DFT results

compound  theory  energy change from the start [eV]
Si: silicon with 1 C and 2 N added, and 1 Si removed, structure 0b1008  Ours   (PBEsol)  -0.28
HfO2: monoclinic HfO2 with 1 C, 1 N and 1 H added, and 1 O removed, structure 5a6667  r2SCAN  -1.23